Simulation summary

Q: What does DFT-PBEsol give for Al incorporated on the Si sublattice (Al_Si) in BaSiSe₃ (space group C2/m) (site fraction 1/8)?
A: The energy of substitution is 0.05 eV.

Task: estimate the hybrid DFT (HSE06) result for S incorporated on the N sublattice (S_N) in Zr₅Al₃N (space group P6₃/mcm) (site fraction 1/4) (remark: doubtful: it includes the strain energy of another functional's geometry).
Answer: energy of substitution 0.01 eV